Calculated properties

At the r²SCAN+rVV10 level, monoclinic (P21/c) Hf0.5Zr0.5O2 with Sb on 18.8% of the cation sites and compensating vacancies on 4.69% of the O sites (stress-free, one quasi-random Hf13Zr13Sb6O61 cell) shows a mean static permittivity (at fixed strain) of 21.8, a lowest principal static permittivity (at fixed strain) of 18.6, a middle principal static permittivity (at fixed strain) of 21.8 and a highest principal static permittivity (at fixed strain) of 24.9.
According to DFT (LDA), Lu-doped tetragonal (P42/nmc) ZrO2 with Lu on 6.25% of cation sites and compensating vacancies on 1.56% of O sites (epitaxial constraint: polar phase (111), biaxial strain -2%, orientation of lowest energy for this phase, 1 SQS, Zr30Lu2O63) (remark: the same calculation in r2SCAN+rVV10 missed its lab check) has a mean static permittivity (at fixed strain) of 35.5, a static permittivity normal to the film (at fixed strain, with its fourfold axis at about 55° to the film's normal) of 42.7, a lowest principal static permittivity (at fixed strain) of 22.7, a middle principal static permittivity (at fixed strain) of 33.3 and a highest principal static permittivity (at fixed strain) of 50.5.
At the r²SCAN+rVV10 with PBEsol's Born charges and ε∞ level, the anatase polymorph of TiO2 ((112) film coherently strained by +2% in plane, C2/c, undistorted anatase frame with a ≤ b, monodomain at 0 K and fixed strain) (remark: this method missed its lab check) shows a mean static permittivity of 53.2, a static permittivity normal to the film of 48.5, a static permittivity along a of 65.0, a static permittivity along b of 65.0 and a static permittivity along c of 29.6.
According to DFT (r2SCAN), polar orthorhombic (Pca21) ZrO2 with Sr on 3.12% of the cation sites and W on 3.12% of the cation sites (fully relaxed, single Zr30SrWO64 SQS) has a mean static permittivity (at fixed strain) of 27.8, a static permittivity along the long axis a (at fixed strain) of 22.7, a static permittivity along b (at fixed strain) of 30.1 and a static permittivity along the polar axis c (at fixed strain) of 30.5.
According to DFT (LDA), the 8-formula-unit SrTiO3 perovskite supercell with 4 Sn substituted for Ti (one stress-free quasi-random supercell, space group: P1, pseudocubic axes: a ≤ b ≤ c, single domain, temperature: 0 K, strain: fixed) (remark: the same calculation in r2SCAN+rVV10 missed its lab check; the cell is polar, so this may be a frozen ferroelectric's response; omits the quantum motion that keeps real SrTiO3 non-polar) has a mean static permittivity of 67.1, a static permittivity along a of 113, a static permittivity along b of 44.2 and a static permittivity along c of 44.2.
At the DFT (PBEsol) level, tetragonal (P42/nmc) ZrO2 with Al on 6.25% of the cation sites and compensating vacancies on 1.56% of the O sites (clamped to the polar phase's (111) plane at -3% biaxial strain, in its own lowest orientation, one quasi-random Zr30Al2O63 cell) (remark: the same calculation in r2SCAN+rVV10 missed its lab check; the tetragonal cell is distorted, and is tetragonal only on average; linear only in small fields) shows a mean static permittivity (at fixed strain) of 39.3, a static permittivity normal to the film (at fixed strain, with its fourfold axis at about 55° to the film's normal) of 47.7, a lowest principal static permittivity (at fixed strain) of 20.1, a middle principal static permittivity (at fixed strain) of 38.9 and a highest principal static permittivity (at fixed strain) of 59.0.
At the DFT (PBEsol) level, the 8-formula-unit anatase TiO2 cell containing 1 substitutional Ga_Ti and 1 interstitial H_i (energetically most favorable arrangement found, stress-free cell (P1), referred to ideal anatase axes with a ≤ b, mechanically clamped single-domain response at 0 K) (remark: the same calculation in r2SCAN+rVV10 missed its lab check) shows a mean static permittivity of 45.0, a static permittivity along a of 52.7, a static permittivity along b of 57.4 and a static permittivity along c of 24.9.
According to DFT (LDA), vacancy-compensated Er-doped HfO2 (monoclinic, P21/c) with 6.25% Er on cation sites and 1.56% vacancies on O sites (fully relaxed, single Hf30Er2O63 SQS) has a mean static permittivity (at fixed strain) of 17.1, a lowest principal static permittivity (at fixed strain) of 14.3, a middle principal static permittivity (at fixed strain) of 17.6 and a highest principal static permittivity (at fixed strain) of 19.3.